First-principles data

Formula & Space group & System & Theory & Remark & First plasmon energy E$_{p}$ (best-conducting or mean polarisation) [eV] \\
\hline
BaMgGeH & P4/nmm & - & r2SCAN+rVV10, for the best-conducting or the mean polarisation & - & 11.28 \\
BaGe$_{2}$ & P6/mmm & - & r2SCAN, for the best-conducting or the mean polarisation & - & 11.48 \\
SrBi & Cmcm & - & r2SCAN, for the best-conducting or the mean polarisation & - & 1.54 \\
Y$_{6}$Se$_{5}$ & C2/m & wavelength: 633, thickness: 10 & PBEsol, for the best-conducting or the mean polarisation & - & 15.00 \\
Li$_{5}$Pt$_{4}$Bi$_{4}$ & P-43m & - & r2SCAN+rVV10, for the best-conducting or the mean polarisation & above a zero of ε1 at 2.63 eV that is too damped to count & 14.13 \\
Lu$_{2}$Ni$_{3}$B$_{6}$ & Cmmm & - & r2SCAN, for the best-conducting or the mean polarisation & - & 19.53 \\
SrY$_{3}$Bi$_{4}$ & Pm-3m & - & r2SCAN, for the best-conducting or the mean polarisation & - & 12.43 \\
NaInTa$_{2}$S$_{4}$ & R-3m & - & r2SCAN+rVV10, for the best-conducting or the mean polarisation & above a zero of ε1 at 1.48 eV that is too damped to count & 20.12 \\
half-Heusler MgPtSb & - & - & r2SCAN, for the best-conducting or the mean polarisation & - & 2.15 \\
CaInSn$_{2}$ & P4/mmm & wavelength: 633, thickness: 10 & PBE, for the best-conducting or the mean polarisation & - & 12.26 \\
SrNi$_{2}$Si$_{2}$ & I4/mmm & - & r2SCAN, for the best-conducting or the mean polarisation & above a zero of ε1 at 3.60 eV that is too damped to count & 15.14 \\
Mg$_{2}$Ga & P-62m & - & r2SCAN, for the best-conducting or the mean polarisation & - & 12.77 \\